hybrid DFT (HSE06) run on Ca2RhAuN (space group P4/mmm) finished: lowest ω_opt(Γ) (< 0 if imaginary) = 42.09 cm^-1
DFT-PBEsol run on Mg3Zn3HfO8 (space group No. 12) finished: Hill-averaged shear modulus GH = 71.64 GPa, Young's modulus E in the Hill approximation = 183.6 GPa, Poisson's ratio νH in the Hill approximation = 0.282, speed of sound (longitudinal, polycrystalline) = 6.251 km s⁻¹, polycrystalline transverse sound velocity = 3.446 km s⁻¹
DFT-PBEsol run on BaSrCa4P4 (space group No. 12) finished: Hill-averaged shear modulus GH = 23.38 GPa, Young's modulus E in the Hill approximation = 59.38 GPa, maximum zone-centre vibrational frequency of the computational cell = 267.3 cm^-1, alloy formation enthalpy from the P-3m1 parent compounds BaCa2P2 and SrCa2P2 = 5.335 meV per atom, Poisson's ratio νH in the Hill approximation = 0.270, speed of sound (longitudinal, polycrystalline) = 5.027 km s⁻¹
WC run on Cs2KRbAu4Se4 (space group Imm2) finished: calculated smallest valence-to-conduction band gap at the same k-point = 1.927 eV
DFT (r2SCAN) run on CdSc3N (space group No. 221) finished: volume = 18 Å3/atom
hybrid DFT (HSE06) run on Na2PbGeSe4 (space group No. 8), (010) plane strained biaxially by +1.5% finished: lowest ω_opt(Γ) (< 0 if imaginary) = 35.91 cm^-1
DFT-PBEsol run on wurtzite ZnS (space group P63mc) finished: lowest ω_opt(Γ) (< 0 if imaginary) = 69.10 cm^-1, average electronic part of the relative permittivity = 6.021, static refractive index n(0) averaged over directions = 2.454, optical anisotropy Δn (ne − no) = 0.026; vs measured: ZnS (phase not stated): electronic permittivity = 5.14 (298 K), refractive index = 2.35 (nominal, over 0.4-20 um); ZnS (wurtzite, P63mc): size of the birefringence = 0.02
DFT-PBEsol run on CdZn2SeS2 (space group Cc) finished: volume = 22 Å3/atom